Simulation summary

A neutral arsenic vacancy (3-fold site) in Cu$_4$Sr$_3$As$_4$ [P$\bar{3}$m1, no. 164] (33 atoms per supercell, pure elements as reference) was studied in r²SCAN, where its E$_f$ equals 3.88 eV.

A substitutional sulfur impurity at the fluorine site (3-fold site) in Cd$_2$KF$_5$ [Immm, no. 71] (substitution level 1/20) was studied in LDA (remark: doubtful: it includes the strain energy of another functional's geometry), where its substitution energy equals 5.04 eV.

The (11$\bar{2}$0) face of Y$_3$Se$_2$ [R$\bar{3}$c, no. 167] (13.7-Å-thick slab) was studied in HSE06, where its vacuum work function equals 2.59 eV.

Within r²SCAN, the (10$\bar{1}$0) face of Ta$_2$C [P$\bar{3}$1m, no. 162] (7.8-Å-thick slab) is found to have a specific surface energy of 3.51 J m-2.

A substitutional magnesium impurity at the bismuth site in Bi$_2$Ca$_2$Se$_5$ [P$\bar{3}$m1, no. 164] (substitution level 1/8) was studied in r2SCAN+D3(BJ) (remark: doubtful: the moment doesn't fit the electron count, so bands are partly filled on this k-mesh), where its total spin magnetic moment of the cell equals 0.555 μ_B and its max. atomic spin moment m$_s$ equals 0.089 μ_B.

The (001) face of CuAgLa [C2/m, no. 12] (11.5-Å-thick slab) was studied in HSEsol (remark: doubtful: it includes the strain energy of another functional's geometry), where its specific surface energy equals 1.01 J m-2.

The (110) face of Al$_5$Ni$_3$Pt$_2$ [P2/m, no. 10] (5.4-Å-thick slab) was studied in r²SCAN, where its avg. NN distance r$_{NN}$ equals 2.400 angstrom, its vertical distance between the film's topmost and bottommost nuclei equals 4.449 angstrom and its shortest nearest-neighbor distance equals 2.302 angstrom.

ZnCu$_2$Cl$_4$ [I$\bar{4}$2m, no. 121] was studied in PBEsol (remark: without LO-TO splitting), where its highest-frequency Γ mode without LO–TO splitting equals 288 1/cm.